At the DFT (r2SCAN) level, ZnSb2P2I2 (R3m) (remark: doubtful: it includes the strain energy of another functional's geometry) shows a heat of formation of 0.00 eV per atom.
According to SevenNet-0 (machine-learned potential), Al2RhNi (P4/mmm) has a heat of formation of -0.88 eV per atom.
According to DFT (PBEsol), PbGe2Te3 (P-3m1) has a heat of formation of -0.17 eV per atom.
According to PET-OMat-S (machine-learned potential), TaP (I41md) has a heat of formation of -0.92 eV per atom.